Cr2O3, (010) film, about 8 Å thick, with V for the outermost Cr; DFT-r2SCAN; net magnetic moment μ: 1.00 μB/atom
B1 uranium monoarsenide; r²SCAN+SOC (remark: doubtful: the cells may be in different spin or electronic states, so their differences needn't come from the stated change); net magnetic moment μ: 1.16 μB/atom
CrMnSb2O8 (100) surface (space group Cmmm), 9.6 Å slab; r²SCAN+rVV10 (remark: not the ground state); net magnetic moment μ: 0.48 μB/atom
vanadium iridium telluride V2IrTe6 (space group C2/m); DFT-PBEsol; net magnetic moment μ: 0.33 μB/atom
triiron boride (010) surface (space group Pnma), 6.5 Å slab; DFT-PBEsol; net magnetic moment μ: 1.58 μB/atom
Ti-Pt-Al compound TiPt2Al, (110)-oriented slab, approximately 8 Å thick, with In on the outermost Al sites; DFT-HSE06; net magnetic moment μ: 0.19 μB/atom
Fe13InGa2 (space group Amm2); BEEF-vdW; net magnetic moment μ: 1.94 μB/atom
erbium thallium selenide ErTlSe2 (space group R-3m); DFT-PBEsol; net magnetic moment μ: 0.70 μB/atom
Fe-Co-Ni compound Fe3CoNi12 (space group Amm2); HISS (remark: doubtful: the run may have ended in a false, metastable or unconverged electronic or spin state); net magnetic moment μ: 1.32 μB/atom
Eu-Pd compound Eu5Pd2 (space group C2/c), (001) facet, 3.8 Å slab; DFT-PBEsol; net magnetic moment μ: 5.12 μB/atom
lithium niobium vanadium selenide Li2NbVSe4 (space group P-6m2), (11-20) facet, 3.4 Å slab; DFT-HSE06 (remark: doubtful); net magnetic moment μ: 0.25 μB/atom
thallium manganese tin chloride Tl2MnSnCl6 (space group R-3), (11-20) facet, 14.8 Å slab; DFT-HSE06 (remark: not the ground state); net magnetic moment μ: 0.50 μB/atom
Mn-Ga-Al compound MnGaAl2 (space group I4/mmm), (100) facet, 3.7 Å slab; DFT-PBEsol; net magnetic moment μ: 0.22 μB/atom
Pt-Ni-Zn compound Pt2NiZn (space group I4/mmm); DFT-HSE06; net magnetic moment μ: 0.40 μB/atom
lithium uranium bromide Li2UBr6 (space group C2/m), (110) facet, 11.3 Å slab; DFT-PBEsol; net magnetic moment μ: 0.22 μB/atom
Fe2Co8Ni5Pd (space group Cm); DFT-PBEsol; net magnetic moment μ: 1.34 μB/atom